{"compound": "substitutional S at the Ni site of the Σ5 (210)[001] symmetric tilt grain boundary in CsCl-type NiAl", "system": "1 solute atom per 0.73 nm²", "method": "RPBE", "remark": "not checked against measurements", "segregation energy at the most stable site, relative to a substitutional site in bulk NiAl (negative = favorable segregation) [eV]": -1.23}